## alpha-CuGaO2, Au atom occupying a Ga lattice site, 14.3% Au substitution
hybrid DFT (HSE06) results
lattice constant a: 3.029 Å
lattice constant c: 17.16 Å
mean distance from the doped site to its 6 nearest neighbours: 2.172 Å
change in volume per atom: 3.474 %

## TaRh3 [P63/mmc]
DFT (r2SCAN) results
lattice constant a: 5.472 Å
lattice constant c: 13.35 Å
density: 14.09 g/cm³
mean distance to the nearest neighbour: 2.700 Å
shortest distance between two atoms: 2.675 Å

## CaAu2Al [P63/mmc], La substituting for Ca, 1 in 8
DFT (r2SCAN) results
lattice constant a: 4.465 Å
lattice constant c: 9.776 Å
mean distance from the doped site to its 8 nearest neighbours: 3.173 Å
change in volume per atom: 1.492 %

## Hf3Co2Cu [P4/mmm], Pd atom occupying a Cu lattice site, site fraction 1/4
DFT (r2SCAN) results
lattice constant a: 3.191 Å
lattice constant c: 9.629 Å
mean distance from the doped site to its 8 nearest neighbours: 2.829 Å
change in volume per atom: 3.640 %

## Zr3TiO8 [P-43m], Nb atom occupying a Ti lattice site, site fraction 1/4
DFT (r2SCAN) results
lattice constant a: 5.086 Å
change in volume per atom: 0.494 %

## MgHf5Ir6 [C2/m], Fe atom occupying an Ir lattice site (next to 6 Hf, 4 Ir and 2 Mg), site fraction 1/12
DFT (r2SCAN) results
lattice constant a: 8.282 Å
lattice constant b: 13.12 Å
lattice constant c: 4.388 Å
mean distance from the doped site to its 12 nearest neighbours: 2.881 Å
change in volume per atom: -0.755 %

## SnGeTe2 [Cm]
hybrid DFT (HSE06) results
lattice constant a: 7.858 Å
lattice constant b: 4.317 Å
lattice constant c: 28.54 Å

## TaW3Se7Te [P3m1], S atom occupying a Te lattice site, site fraction 1/4
r²SCAN+rVV10 results
lattice constant a: 3.340 Å
lattice constant c: 26.60 Å
mean distance from the doped site to its 3 nearest neighbours: 2.455 Å
change in volume per atom: -0.849 %

## Ca3Pt4Zn7 [P-1]
DFT (r2SCAN) results
lattice constant a: 4.284 Å
lattice constant b: 8.046 Å
lattice constant c: 8.303 Å

## Au8Ga2Sb [C2/m]
DFT (PBEsol) results
lattice constant a: 16.20 Å
lattice constant b: 3.846 Å
lattice constant c: 6.522 Å
density: 15.63 g/cm³
mean distance to the nearest neighbour: 2.711 Å
β of the conventional cell: 106.2 °

## Cs3CdH5 [I4/mcm], K atom occupying a Cs lattice site (8-fold site), site fraction 1/24
DFT (r2SCAN) results
lattice constant a: 8.347 Å
lattice constant c: 12.66 Å
mean distance from the doped site to its 8 nearest neighbours: 3.072 Å
change in volume per atom: -1.022 %

## Ir2Zn2Ga [P4/mbm]
DFT (r2SCAN) results
lattice constant a: 6.288 Å
lattice constant c: 3.867 Å

## In4P3As [Pmm2]
DFT (r2SCAN) results
lattice constant a: 4.211 Å
lattice constant b: 8.424 Å
lattice constant c: 5.956 Å

## InAl3P3Sb [R3m], Mg atom occupying an Al lattice site (next to 4 P), site fraction 1/12
DFT (r2SCAN) results
lattice constant a: 4.059 Å
lattice constant c: 40.43 Å
mean distance from the doped site to its 4 nearest neighbours: 2.519 Å
change in volume per atom: 0.692 %

## Cs4ClI3 [Cmmm], Ba substituting for Cs (next to 1 Cl and 5 I), 1 in 16
DFT (r2SCAN) results
lattice constant a: 10.73 Å
lattice constant b: 15.21 Å
lattice constant c: 5.300 Å
mean distance from the doped site to its 6 nearest neighbours: 3.455 Å
change in volume per atom: -1.506 %

## NiTa2Se6, P atom occupying a Se lattice site (site 2 of 3) in a sheet, site fraction 1/18
DFT (r2SCAN) results
lattice constant a: 3.388 Å
lattice constant b: 18.53 Å
height between the outermost atoms: 3.893 Å
mean distance from the doped site to its 3 nearest neighbours: 2.423 Å
change in area per atom: -0.756 %

## U2Ni2Sn [P4/mbm], Co substituting for Ni, 25% Co
DFT (PBEsol) results
lattice constant a: 6.687 Å
lattice constant c: 3.965 Å
mean distance from the doped site to its 9 nearest neighbours: 2.703 Å
change in volume per atom: -0.972 %

## ZrNb3CN3 [P3m1]
DFT (r2SCAN) results
lattice constant a: 3.052 Å
lattice constant c: 11.01 Å
density: 7.926 g/cm³
mean distance to the nearest neighbour: 2.217 Å
shortest distance between two atoms: 2.206 Å

## Tl2Au4S3 [Pmmn], Pb substituting for Au (site 2 of 2), 1 in 16
DFT (r2SCAN) results
lattice constant a: 7.586 Å
lattice constant b: 12.43 Å
lattice constant c: 4.767 Å
mean distance from the doped site to its 2 nearest neighbours: 2.847 Å
change in volume per atom: 1.358 %

## ZrFe3B2 [P6/mmm]
DFT (PBEsol) results
lattice constant a: 4.845 Å
lattice constant c: 3.028 Å
density: 7.562 g/cm³
mean distance to the nearest neighbour: 2.184 Å
mean distance from Fe to its 4 nearest neighbours: 2.061 Å

## antiperovskite Ca3SnO [Pm-3m], Ge atom occupying a Sn lattice site, site fraction 1/8
DFT (r2SCAN) results
lattice constant a: 4.805 Å
mean distance from the doped site to its 12 nearest neighbours: 3.367 Å
change in volume per atom: -0.856 %

## Co2AlSi2 [P-3m1], Pd substituting for Co, 1 in 12
DFT (r2SCAN) results
lattice constant a: 3.920 Å
lattice constant c: 4.616 Å
mean distance from the doped site to its 11 nearest neighbours: 2.556 Å
change in volume per atom: 2.102 %

## Sc3Pt2 [P-3m1]
DFT (r2SCAN) results
lattice constant a: 4.571 Å
lattice constant c: 5.629 Å
density: 8.559 g/cm³
mean distance to the nearest neighbour: 2.773 Å
shortest distance between two atoms: 2.765 Å

## Ge7Si4C [Cm]
DFT (r2SCAN) results
lattice constant a: 14.25 Å
lattice constant b: 3.814 Å
lattice constant c: 9.134 Å